Calculated properties

- Si0.5Ge0.5(100)-(2×1):H with one H per dimer atom, O atom (in C9H21O3Ti; bonded to C and Ti; one of 3 alike) of the adsorbed product of the step Si-H* + Ti(OiPr)4 → Si-Ti(OiPr)3* + iPrOH, 0.82 nm⁻² coverage: r2SCAN+rVV10 (remark: one random arrangement of the alloy; the product may have lower forms) O–C bond length 1.42 Å, O–Ti bond length 1.78 Å, Δz above the uppermost heavy atom of the adsorbate-free surface 2.9 Å